* monoclinic HfO2 in P21/c, nitrogen–tantalum complex (N(O)–Ta(Hf)), charge -1, spin 1/2, on the O site with 4 Hf at a mean 2.20 Å, about C1 symmetry, nucleus: Hf with 6 O at 2.05 to 2.26 Å and 1 N at 2.12 Å, 3.34 Å from the atom with the most spin: PBEsol on HSE06 geometries net spin on the atom (in its Voronoi cell) 0.015 electrons
* alpha-Al2O3, yttrium–zirconium complex (Y(Al)–Zr(Al)), charge 0, spin 1/2, about C3 symmetry, nucleus: Y with 6 O at 2.08 to 2.28 Å, part of the defect, 2.86 Å from the atom with the most spin: DD-PBE0 on HSE06 geometries net spin on the atom (in its Voronoi cell) 0.094 electrons
* 4H-SiC in P63mc, beryllium–fluorine complex (Be(Si)–F(C)), 4H polytype, charge 0, spin 1/2, on the hexagonal site of Si and the quasi-cubic site of C, about C1 symmetry, nucleus: Si with 4 C at 1.88 to 1.89 Å, 2.91 Å from the atom with the most spin: PBEsol on HSE06 geometries (remark: this charge is never the stable one) net spin on the atom (in its Voronoi cell) 0.023 electrons
* hexagonal La2O3, fluorine–vacancy complex (F(O)–v(O)), charge -2, spin 3/2, on the O site with 6 La at a mean 2.73 Å and the O site with 4 La at a mean 2.39 Å, about Cs symmetry, nucleus: La with 6 O at 2.40 to 3.05 Å, 3.76 Å from the atom with the most spin: HSE06 hybrid DFT (remark: the ground state is unsure) net spin on the atom (in its Voronoi cell) 0.360 electrons, net s spin on the atom (in its PAW sphere) 0.004 electrons, net p spin on the atom (in its PAW sphere) 0.015 electrons, net d spin on the atom (in its PAW sphere) 0.124 electrons, net f spin on the atom (in its PAW sphere) 0.019 electrons
* monoclinic ZrO2, nickel-for-zirconium substitution, charge +1, spin 1/2, about C1 symmetry, nucleus: Ni with 6 O at 1.84 to 2.05 Å, part of the defect, 1.93 Å from the atom with the most spin: r2SCAN on HSE06 geometries (remark: a lower, rearranged state exists) net spin on the atom (in its Voronoi cell) -0.005 electrons
* diamond-cubic Ge in Fd-3m, Cu on Ge's site, at the measured lattice, charge -2, spin 1/2, about Cs symmetry, nucleus: Cu with 4 Ge at 2.30 to 2.35 Å, part of the defect, 2.35 Å from the atom with the most spin: PBEsol on HSE06 geometries (remark: probably depends on the cell's size; sensitive to the k-mesh) net spin on the atom (in its Voronoi cell) 0.119 electrons
* diamond cubic Si in Fd-3m, aluminum–selenium complex (Al(Si)–Se(Si)), charge 0, spin 1/2, about C3v symmetry, nucleus: Si with 4 Si at 2.36 Å, 3.86 Å from the atom with the most spin, mean of 3 alike: r2SCAN on HSE06 geometries (remark: probably depends on the cell's size) net spin on the atom (in its Voronoi cell) 0.009 electrons
* 3C-GaP, zinc–zinc complex (Zn(Ga)–Zn(Ga)), charge -1, spin 1/2, about C2v symmetry, nucleus: P with 2 Ga at 2.32 Å and 2 Zn at 2.39 Å, with the most spin: PBEsol on HSE06 geometries (remark: probably depends on the cell's size) net spin on the atom (in its Voronoi cell) 0.139 electrons